DFT results

1. strontium actinium niobium oxide (Sr<sub>2</sub>AcNbO<sub>6</sub>) (P2<sub>1</sub>/c): r2SCAN mean Bader charge (Sr) 1.61 e, mean Bader charge (Ac) 2.23 e, mean Bader charge (Nb) 2.87 e, mean Bader charge (O) -1.39 e
2. Rb<sub>2</sub>TcI<sub>4</sub>Br<sub>2</sub> (I4/mmm): r2SCAN+rVV10 mean electron mass 2.50 m_e
3. Y<sub>6</sub>P<sub>2</sub>Te<sub>3</sub>Se (C2/m): r2SCAN+rVV10 interband ε2 (0.5 eV) 61, interband ε2 (0.75 eV) 21, interband ε2 (1 eV) 7.5, interband ε2 (1.25 eV) 4.5, interband ε2 (1.5 eV) 7.9, interband ε2 (2 eV) 5.1
4. Ta-Pt compound TaPt<sub>5</sub> (C2/m): r2SCAN shear modulus 98.2 GPa, Young's modulus 263 GPa, Poisson ratio 0.34, density 20.6 g/cm³, hydrostatic bulk modulus 273 GPa, universal anisotropy index 0.44
5. Sc6GaBi2 (P-62m): r2SCAN nearest neighbours (Sc–Ga) 2.77 Å, nearest neighbours (Sc–Bi) 3.00 Å
6. strontium bismuth iron oxide (SrBiFeO<sub>4</sub>) (P2<sub>1</sub>/m): r2SCAN+U gap slope with pressure -38.8 meV/GPa, calculated gap slope with log volume 1.82 eV, calculated least direct gap slope with log volume 1.60 eV, log moment slope with log volume 0.02, hydrostatic bulk modulus 46.9 GPa
7. L12 Pt<sub>3</sub>Ga (Pm-3m): r2SCAN shear modulus 87.4 GPa, Young's modulus 234 GPa, Poisson ratio 0.34, density 18.2 g/cm³, hydrostatic bulk modulus 241 GPa, universal anisotropy index 0.16
8. gadolinium nickelate (GdNiO<sub>3</sub>) (R-3c): r2SCAN+U electrons per atom (filled shells, Gd 5d) 1.2, band centre from the Fermi level (filled shells, Gd 5d) -3.58 eV, electrons per atom (filled shells, Gd 4f) 7.1, band centre from the Fermi level (filled shells, Gd 4f) -3.45 eV, electrons per atom (filled shells, Ni 3d) 8.0, band centre from the Fermi level (filled shells, Ni 3d) -3.87 eV
9. TaMnAl (Imma): r2SCAN sizes of spin moments (with spin-orbit coupling, Mn) 2.92 μB
10. MgIn5Se8 (F-43m): r2SCAN+rVV10 nearest neighbours (Mg–Se) 2.59 Å, nearest neighbours (In–Se) 2.64 Å
11. actinium silver plutonium oxide (Ac<sub>2</sub>AgPuO<sub>8</sub>) (P-1): r2SCAN shifted to the HSE06 gap calculated onset above band gap 0.24 eV, onset of direct absorption at 10 per μm 2.95 eV, direct absorption at 589 nm 0.00 per μm, efficiency of an ideal solar cell 0.5 μm thick by direct absorption 11.1 %
12. C<sub>4</sub>H<sub>4</sub>N<sub>6</sub>S<sub>2</sub> (C2/c): r2SCAN + spin-orbit coupling valence spin splitting 0.00 meV, valence spin splitting coefficient α 0.00 eV Å, conduction spin splitting 0.00 meV, conduction spin splitting coefficient α 0.00 eV Å